With PET-MAD-S 1.6 (machine-learned potential), we obtain for Cs2PdPt2S4 [#12] a bulk modulus B of 27 GPa.
With PBE, we obtain for VNiF [R3m] a bulk modulus B of 82 GPa.
Calculations on ordered In0.5Al1.5O3 [#146] with SevenNet-l3i5 (machine-learned potential) yield a bulk modulus B of 201 GPa.
Calculations on CaSO3 [#62] with MACE-MPA-0 (machine-learned potential) yield a bulk modulus B of 62 GPa.
Calculations on HfZr3Si4Se2S2 [#107] with PET-OMAD-S (machine-learned potential) yield a bulk modulus B of 120 GPa.
With MACE-MPA-0 (machine-learned potential), we obtain for Hf5ZrC3N3 [#8] a bulk modulus B of 267 GPa.
Calculations on NaLi3Ga4S8 [#81] with PET-MAD-S 1.6 (machine-learned potential) yield a bulk modulus B of 45 GPa.
Calculations on ZnCdHg2S3Se [Pmm2] with PET-MAD-S 1.6 (machine-learned potential) yield a bulk modulus B of 57 GPa.
With WC, we obtain for TeSe [#123] a bulk modulus B of 50 GPa.
With MACE-MPA-0 (machine-learned potential), we obtain for Ga2AlAs3 [#9] a bulk modulus B of 72 GPa.
Calculations on ordered Ga0.5Al0.5P [#115] with PBE yield a bulk modulus B of 80 GPa.
With PET-OMAD-S (machine-learned potential), we obtain for Y2Al2GeSi [C2/m] a bulk modulus B of 85 GPa.
Calculations on CaMoS2Cl [#119] with PET-OMat-S (machine-learned potential) yield a bulk modulus B of 57 GPa.
Calculations on ordered KBr0.25Cl0.75 [#229] with PET-OMat-S (machine-learned potential) yield a bulk modulus B of 18 GPa.
With GFN1-xTB (tight binding), we obtain for Si4Ge3C [#215] a bulk modulus B of 100 GPa.
Calculations on FeCoPtNi [Cm] with PET-OMat-S (machine-learned potential) yield a bulk modulus B of 155 GPa.